Computed values

[PBEsol] C diffusion in bulk fcc Ir (remark: the same calculation in r2SCAN missed its lab check): E_mig (interstitial C) = 1.73 eV
[HSE06-D3(BJ)//r2SCAN+rVV10 with a ωB97M-V cluster correction] α-cristobalite SiO2(101) surface with 4.9 single silanol groups/nm², reaction O-SiHCl2* + OH → O-SiCl2* + H2O (hydrogen abstraction by a radical; following O-H* + SiHCl3 → O-SiHCl2* + HCl; the grafted Si is bonded to one O of the surface), 1.63 nm² cell (remark: not checked against measurements; a higher saddle may lie on the way; depends by tenths of an eV on whether the radical is hydrogen-bonded; depends on whether the radical takes a hydrogen bond; the saddle covers only a later part of the step): activation energy measured from the first image of the path = 1.32 eV, saddle-point energy relative to the reactant asymptote = -0.24 eV